First-principles data

| Crystal | Functional | Remark | Result |
|---|---|---|---|
| the reaction Al(CH3)Cl2* → AlCl2* + CH3* on Ru(0001) | harmonic transition-state theory on rev-vdW-DF2 | this method missed its lab check on barriers; a bond is so stretched that an adsorbate may be little more than its pieces; no saddle, as the path falls straight to the products | log10 of the forward rate constant in s⁻¹ at 200 °C 9.5; log10 of the forward rate constant in s⁻¹ at 300 °C 9.8; log10 of the forward rate constant in s⁻¹ at 400 °C 10.0 |
| MoO(OH)Cl2 + H → MoOCl2 + H2O reaction with all species adsorbed on Mo(321) | harmonic transition-state theory on optB88-vdW//rev-vdW-DF2 | the same calculation in rev-vdW-DF2 missed its lab check on barriers; only an estimate, as no saddle converged; further bonds break past the saddle | log₁₀(k1/s⁻¹), forward step, per site with θ = 1 for each adsorbed reactant, T = 200 °C -5.7; log₁₀(k1/s⁻¹), forward step, per site with θ = 1 for each adsorbed reactant, T = 300 °C -2.2; log₁₀(k1/s⁻¹), forward step, per site with θ = 1 for each adsorbed reactant, T = 400 °C 0.3; log10 of the reverse reaction rate per site in s⁻¹ at unit coverages and 300 °C 9.4 |